formula  space group  system  theory  H adsorption energy (RPBE) [eV]
NbGa2  I41/amd  (001) surface, slab: large  RPBE  -0.24